Simulation summary

Q: What does r²SCAN give for an O atom (neighbours Zn at 1.87 Å (which has 4 O), Zn at 1.89 Å (4 O), In at 2.12 Å (5 O); 2.62 Å from the defect) at interstitial H (charge 0; as H on metal; nearest metals Zn at 1.7 Å, In at 2.4 Å, Zn at 2.7 Å, Zn at 3.0 Å and Zn at 3.8 Å) in reduced-density amorphous InGaZnO<sub>4</sub> (ρ = 5.53 g cm⁻³) (remark: a learned potential made the glass; the structure isn't a minimum in HSE06; this form is never the stable one in HSE06)?
A: The isotropic ¹⁷O hyperfine coupling is -26.9 MHz, the principal ¹⁷O hyperfine value (smallest in size) is -2.3 MHz, the principal ¹⁷O hyperfine value (middle in size) is -2.6 MHz and the principal ¹⁷O hyperfine value (largest in size) is -75.9 MHz.